Simulation summary

Au2Bi2PNCl2 [R3m] by vdW-DF-C09 -> calculated band gap 0.00 eV
Ga3As2Sb [Cm] by r2SCAN meta-GGA -> density 5.385 g/cm³, mean distance to the nearest neighbour 2.485 Å, lattice constant a 21.38 Å, lattice constant b 4.123 Å, lattice constant c 7.135 Å, β of the conventional cell 109.5 °
SnPtS4 [P2/m] by PBE+D3(BJ) -> bulk modulus 45 GPa
ScCu2InO4 [C2/m], -0.75% biaxial strain in the (001) plane by MACE-MPA-0 (machine-learned potential) -> volume 13.7 Å³/atom
TaWMo2N4 [P3m1] by PET-OMat-S (machine-learned potential) (remark: without LO-TO splitting) -> highest zone-center phonon frequency 606 cm-1
dhcp aluminum by DFT (PBE) -> density of states within about 0.2 eV of the Fermi level 0.407 states/eV per atom
CdZnCl4, isolated sheet, in the unit cell of MgZnCl4 by DFT (PBEsol) -> electron affinity 3.38 eV
GeSi5N8 [I-4], +4.5% (100) biaxial strain, out-of-plane dimension fixed by GFN1-xTB (tight binding) -> energy relative to the unstrained cell 54.70 meV/atom, mean in-plane stress, positive in tension 16.66 GPa
InF3 (indium fluoride) [Pm-3m], -3% (110) biaxial strain, out-of-plane dimension fixed by DFT (PBE) -> calculated band gap 4.07 eV; vs measured: unstrained InF3 (R-3c): band gap = 8.2 eV
wurtzite beryllium oxide [P6_3mc], +1% [11-20] uniaxial strain by DFT (PBEsol) -> calculated band gap 7.39 eV; vs measured: unstrained BeO (P63mc): band gap = 10.6 eV
TiSi3O8 [P-6m2], P-6m2 site ordering, fraction of unlike pairs = 30% by DFT (PBEsol) -> density 1.926 g/cm³, mean distance to the nearest neighbour 1.635 Å, lattice constant a 5.379 Å, lattice constant c 17.91 Å
Na6Li2Fe5O10 [Cm] by r2SCAN meta-GGA -> largest spin moment on one atom 3.600 μB
YSc2InN4 [Pmm2], (001)-plane biaxial strain: +2.4% by GW (G0W0 from PBE) -> calculated smallest direct gap 1.401 eV
Au4Ag5Sn3 [P3m1] by r2SCAN meta-GGA (remark: doubtful: it includes the strain energy of another functional's geometry) -> formation energy -0.02 eV/atom
3R-tungsten diselenide by rVV10 -> calculated smallest direct gap 1.503 eV; vs measured: WSe2 (2H, P63/mmc): smallest direct gap = 1.71 eV (77 K, A exciton transition energy, exciton binding not added)
GaAlSb2 [F-43m] by MACE-MPA-0 (machine-learned potential) -> longitudinal speed of sound in a polycrystal 4.260 km/s, transverse speed of sound in a polycrystal 2.331 km/s, elastic Debye temperature 249.5 K